First-principles data

| crystal | space group | theory | λ at the reflectance dip [nm] | R at the reflectance dip [%] |
|---|---|---|---|---|
| tetragonal AgAl₆Ba | P4/mmm, #123 | r2SCAN | 750 | 48 |
| monoclinic As₂La₄PSb | P2/m, #10 | r2SCAN+rVV10 | 520 | 30 |
| tetragonal AgAuHf | I4mm, #107 | r2SCAN | 670 | 46 |
| Ti6InAl | P-6m2 | r2SCAN | 720 | 50 |
| LaZrSe3 | Cmcm | r2SCAN+rVV10 | 640 | 21 |
| tetragonal Al₂Cu₉Ga | P4/mmm, #123 | r2SCAN | 530 | 48 |
| rhombohedral Ca₂Zn₁₇ | R3̄m, #166 | r2SCAN | 660 | 65 |
| ZrCoCuAl | F-43m | r2SCAN | 400 | 40 |
| tetragonal AgAlCu | I4mm, #107 | r2SCAN | 550 | 55 |
| hexagonal Al₃AuIr₂Zr₃ | P6̄2m, #189 | r2SCAN | 410 | 47 |
| CoAuSe4 | P2/m | r2SCAN | 420 | 44 |
| monoclinic BTe₅Y₆ | C2/m, #12 | r2SCAN+rVV10 | 540 | 23 |
| CeScSi-type GeTbTi | - | r2SCAN | 420 | 39 |
| orthorhombic AlCuGa₂Ir₂Zr₃ | Amm2, #38 | r2SCAN | 390 | 47 |
| tetragonal Pt₂SrZn₂ | I4/mmm, #139 | r2SCAN | 700 | 43 |
| Nb2GaB | P63/mmc | r2SCAN | 550 | 45 |
| half-Heusler copper manganese antimonide | - | r2SCAN | 580 | 47 |
| Ni3Ge2S2 | R-3m | r2SCAN | 460 | 46 |
| cubic La₄PS₃ | Pm3̄m, #221 | r2SCAN+rVV10 | 600 | 11 |
| rhombohedral CRuV₂ | R3̄m, #166 | r2SCAN | 580 | 61 |
| monoclinic CuMgSi | C2/m, #12 | r2SCAN | 520 | 52 |
| LaNiZn2 | Cmcm | r2SCAN | 700 | 53 |
| monoclinic CaGe₂Zn | P2₁/m, #11 | r2SCAN | 540 | 46 |
| tetragonal LaNbRu₂ | P4/mmm, #123 | r2SCAN | 440 | 52 |